a-InGaZnO₄ at a low density of 5.53 g/cm³, O atom (bonded to 2 In and 2 Zn; 3.81 Å from the defect) at an O vacancy (charge +2; the missing O was bonded to 2 Ga and 1 Zn; nearest metals Ga at 1.8 Å, Zn at 2.0 Å, Ga at 2.1 Å, Ga at 3.3 Å and Ga at 3.7 Å)
functional: DFT (r2SCAN)
remark: not checked against measurements; a learned potential made the glass; without the cell's charged background, about 0.2 eV higher per unit of positive charge; with the core hole its sign may differ
initial-state O 1s binding-energy shift (relative to its element's mean in the defect-free film): -0.37 eV
initial-state O 1s binding-energy shift (relative to the same atom without the defect): -0.23 eV